amorphous HfAl2O5, reaction Al-O + HCl → Al-Cl + H-O of one molecule with one Al-O bond, at one 1.85 Å bond picked as typical, with the attacked Al bonded to 4 O, and the leaving O to 3 Al at angles of 119° and 121° to the bond
functional: r2SCAN on r2SCAN+rVV10 geometries
remark: the same calculation in r2SCAN+rVV10 missed its lab check on reaction energies; a learned potential made the glass; other bonds change too; the search is unsure in glasses with a metal; the molecule falls apart with no barrier; includes a lasting rearrangement of the glass
overall reaction energy from the free gas molecule and guest-free glass to the product (negative if downhill): 2.09 eV

Si vacancy defect near the (001) Si/Al2O3 interface, 8.6 Å into the Si from interface 2, the lower (001) face of Si against Al2O3, at a site bonded to 4 Si
functional: DFT-HSE06
remark: one site in one model; a broken-symmetry spin state; this method missed its lab check
unrelaxed charge transition level (+1 → 0, initial-state geometry) with respect to the valence band top of Si: 0.35 eV
structural relaxation energy after vertical charging, q = +1 to q = 0: 0.18 eV
unrelaxed charge transition level (0 → +1, initial-state geometry) with respect to the valence band top of Si: 0.01 eV
structural relaxation energy after vertical charging, q = 0 to q = +1: 0.15 eV
configuration-coordinate difference ΔQ between the +1 and 0 charge states: 2.3 amu^½ Å

TiSi2 (Fddd), Re migration by the interstitial mechanism, axes a < b < c
functional: optB86b-vdW on r2SCAN geometries
remark: not checked against measurements
diffusion barrier along [1-10]: 0.90 eV
3D migration barrier: 0.96 eV
solution energy at the highest saddle point, relative to bulk Re: 3.80 eV
E_int − E_min, with E_int for the true interstitial and E_min for the lowest-energy form, on a host site: 0.21 eV
activation energy for migration as a true interstitial, with no stop on a host atom's site: 0.69 eV

GaAs, interstitial tantalum atom, charge +2, spin 3/2, about Td symmetry, nucleus: Ga with 4 As at 2.44 to 2.48 Å, 4.72 Å from the atom with the most spin, mean of 12 alike
functional: r2SCAN on HSE06 geometries
remark: the isotropic part lacks core polarization; in a test radical the isotropic part was over 25% off the all-electron value
isotropic hf interaction constant a of ⁶⁹Ga: 9.42 MHz
anisotropic part (A∥ − a_iso)/2 of the ⁶⁹Ga hyperfine interaction: 0.56 MHz